Within HSE06-D3(BJ) on r2SCAN+rVV10 geometries, a bilayer of MoSiGeN4 (N-Si-N-Mo-N-Ge-N from the bottom) on MoSiGeN4 (N-Ge-N-Mo-N-Si-N from the bottom) in AbBcBbA AcCbCcA stacking (sites lettered from the bottom, anions in capitals) (remark: not checked against measurements; sensitive to the layer spacing, which this method didn't relax) is found to have an energy relative to AbBcBbA BaAcAaB stacking of 127.03 meV per unit cell.